r2SCAN+D3(BJ) predicts that Sb4SSeTe4 [Cm] has a conduction-band effective mass of 0.14 m₀.
DFT-PBEsol predicts that monoclinic BaAl2ZrO6 [P2_1/c, no. 14] (2.5 GPa) has a conduction-band effective mass of 0.49 m₀.
HISS predicts that monoclinic C4H8N2S2 [C2/c, no. 15] (4 GPa) has a conduction-band effective mass of 1.53 m₀.
DFT-HSE06 gives tetragonal Ba4MgO5 [I4/m, no. 87] a conduction-band effective mass of 0.65 m₀.
DFT-PBEsol predicts that cubic Sc2GeTe4 [Fd-3m, no. 227] (remark: doubtful) has a conduction-band effective mass of 0.48 m₀.
DFT-r2SCAN gives GaNbO4 [C2/m] (+1.5% biaxial strain in the (001) plane) a conduction-band effective mass of 1.90 m₀.
DFT-r2SCAN gives NaHSe [P21/m] a conduction-band effective mass of 0.30 m₀.
rVV10 predicts that Al3GaGe4Se4 [R-3m] (remark: doubtful: the gap is so narrow that the bands may be inverted) has a conduction-band effective mass of 0.05 m₀.
DFT-PBEsol predicts that BaCaZnP2 [Cmc21] has a conduction-band effective mass of 0.31 m₀.
DFT-PBEsol predicts that tetragonal lithium barium orthosilicate [I-42m, no. 121] (biaxially strained by +1% in the (100) plane) has a conduction-band effective mass of 0.50 m₀.
DFT-r2SCAN gives rhombohedral In4Ga2AlP7 [R3m, no. 160] (uniaxial [1-100] strain of +1%, laterally clamped) a conduction-band effective mass of 0.12 m₀.
r2SCAN+D3(BJ) gives orthorhombic AgAuS [Ima2, no. 46] (P1 configuration, 50% heteroatomic pairs) a conduction-band effective mass of 0.13 m₀.
vdW-DF predicts that triclinic InTeF [P-1, no. 2] has a conduction-band effective mass of 0.31 m₀.
LAK gives dry ice (carbon dioxide) (3 GPa) a conduction-band effective mass of 0.68 m₀.
DFT-r2SCAN predicts that orthorhombic GaAl2N3 [Imm2, no. 44] (remark: doubtful) has a conduction-band effective mass of 0.27 m₀.
DFT-PBEsol gives Cs2HAuBr6 [I4/mmm] a conduction-band effective mass of 0.86 m₀.
r2SCAN+D3(BJ) predicts that dimorphite (tetraarsenic trisulfide) (biaxially strained by -0.5% in the (001) plane) has a conduction-band effective mass of 1.00 m₀.
r2SCAN+rVV10 predicts that CsCoS2 [R3m] (remark: doubtful) has a conduction-band effective mass of 0.58 m₀.
WC predicts that CsKAu2Cl8 [C2] (+3% shear strain between [010] and [001]) (remark: doubtful) has a conduction-band effective mass of 7.13 m₀.
r2SCAN+rVV10 gives monoclinic BiAs2PSe2Te4 [Pm, no. 6] (remark: doubtful: the gap is so narrow that the bands may be inverted) a conduction-band effective mass of 0.18 m₀.
DFT-HSE06 gives Mg2SbAs3 [Cmc21] (at 2 GPa) a conduction-band effective mass of 0.35 m₀.
DFT (LDA) predicts that triclinic C8H8ClNO6 [P-1, no. 2] (2 GPa) has a conduction-band effective mass of 2.62 m₀.
WC predicts that orthorhombic Li2HgGeS2Se2 [Fmm2, no. 42] (biaxially strained by -1% in the (001) plane) has a conduction-band effective mass of 0.17 m₀.
DFT-PBEsol gives rhombohedral RbScSSe [R3m, no. 160] a conduction-band effective mass of 0.61 m₀.
DFT-r2SCAN gives orthorhombic YLu2TaO7 [Cmcm, no. 63] a conduction-band effective mass of 1.19 m₀.
DFT-PBEsol predicts that HgCoC4N4Se4 [I-4] (-0.8% biaxial strain in the (001) plane) (remark: doubtful: it relaxed to a cell whose proportions differ from the given one's by over 8%) has a conduction-band effective mass of 2.34 m₀.
DFT (LDA) gives AlPS2Se2 [P1] a conduction-band effective mass of 0.65 m₀.
DFT-HSE06 predicts that MgZrSi2O7 [C2] has a conduction-band effective mass of 1.20 m₀.
rMGGAC predicts that cubic CaSiO3 perovskite [Pm-3m] (-4.5% uniaxial strain along [001]) has a conduction-band effective mass of 0.40 m₀.
DFT-PBEsol gives hexagonal zinc telluride [P6_422, no. 181] (2 GPa) a conduction-band effective mass of 0.07 m₀. Measurements on ZnTe (cubic, F-43m) at ambient pressure find an electron mass of 0.122 m_e.
r2SCAN+D3(BJ)-ATM predicts that C2N2S [Pbca] has a conduction-band effective mass of 1.64 m₀.
DFT (LDA) gives monoclinic ordered CuIn0.5Al0.5O2 [P2/m, no. 10] a conduction-band effective mass of 0.56 m₀.